crystal, symmetry, case, functional, remark, result
W2C, P-31m, interstitial Os, r2SCAN, not checked against measurements, solution energy (against bulk Os) 6.10 eV
TiB2, P6/mmm, "Cl trapped at a vacancy of B, Cl next to 3 B and 6 Ti, including the vacancy's formation, Cl taken from Cl2 gas, removed B referred to the pure element", r2SCAN+rVV10 on rescaled r2SCAN geometries, not checked against measurements, solution energy (without zero-point energy) 8.68 eV; solution energy (with zero-point energy from r2SCAN) 8.71 eV
cubic Ni3Si, "Pm-3m, no. 221", "I_{i} center, minimum-energy configuration, I uptake from I2 gas", RPBE on rescaled r2SCAN geometries, "not checked against measurements; the lowest interstitial has a host atom off its site, which may take a high barrier to reach; the whole cell distorts with the interstitial, so it may depend much on the cell's size; the small cell strains the interstitial, raising its energy", solution energy (without zero-point energy) 7.18 eV; solution energy (with zero-point energy from r2SCAN) 7.20 eV
hexagonal NbB2, "P6/mmm, no. 191", Ga_{Nb} center, PBEsol on r2SCAN geometries, not checked against measurements, solution energy (against bulk Ga and bulk Nb) 4.38 eV
Ti2N, P42/mnm, interstitial Ir, optB86b-vdW on r2SCAN geometries, "not checked against measurements; a lower, disordered structure isn't counted", solution energy (against bulk Ir) 3.80 eV
tetragonal Ta4N3, "I4/mmm, no. 139", "C_{i} center, lowest-energy site, C coordinated by 6 Ta, C from CH4 with H2 released", RPBE on rescaled r2SCAN geometries, not checked against measurements, solution energy (without zero-point energy) 1.07 eV; solution energy (with zero-point energy from r2SCAN) 0.54 eV
amorphous GeSe2 network, -, "one NH3 molecule, most stable site in a single supercell, center 1.65 Å from the nearest unperturbed host atom, shortest guest–host distance d(N–Ge) = 2.00 Å", rev-vdW-DF2 on r2SCAN+rVV10 geometries, not checked against measurements; a learned potential made the glass; bonds of the glass change, "solution energy (from the free gas, negative if bound) -0.41 eV"
IrSi, Pnma, "Cl trapped at a vacancy of Si, Cl next to 6 Ir and 2 Si, including the vacancy's formation, Cl taken from Cl2 gas, removed Si referred to the pure element", RPBE on rescaled r2SCAN geometries, not checked against measurements, solution energy (without zero-point energy) 3.96 eV; solution energy (with zero-point energy from r2SCAN) 3.98 eV